Calculated properties

transition-state theory on rev-vdW-DF2//r2SCAN+rVV10 (no better than guessing on published processes) run on bare W(110) versus amorphous Si3N4 with surface densities of 4.3 nm⁻² NH2 and 4.3 nm⁻² NH, initial uptake of MoCl5 after the inhibitor pyrrole (100 Pa; a layer with a one-molecule gap in each cell wherever it stays), precursor at 10 Pa (remark: this method missed its lab check on sticking probabilities; first steps on ideal surfaces, not a film's selectivity; one patch of a glass that a learned potential made; the slab has a lower form; this approach missed its lab check on selectivity; uptake on Si3N4 is rough; uptake on W(110) is rough) finished: log10 of the uptake rate on W(110) over that on Si3N4 (250 °C) = 0.0, log10 of the uptake rate on W(110) over that on Si3N4 (400 °C) = 0.5